Formula  Case  Method  Remark  Thermodynamically stable charge state for all Fermi levels in the GaN gap [e]
Ga dangling bond with three N back-bonds and added OH near the SiO2 interface on the polar faces of GaN  d = 0.6 Å into GaN, interface 1: Ga-polar GaN(0001)/SiO2  HSE  one site in one model; shallow levels aren't counted; a lower structure may be missing; the passivant also bonds to other atoms  0.00